Computed values

formula & symmetry & system & functional & remark & minimum Ir–Ir distance at maximum stress among atoms that are neighbors in the unstrained crystal [angstrom] & length of the longest original Ir–Ir bond at the stress maximum [angstrom] \\
\hline
cubic Ir (iridium) & Fm-3m, cubic & pure shear stress on the (001) plane in the [110] direction & r2SCAN & past the first instability in r2SCAN & 2.62 & 2.95 \\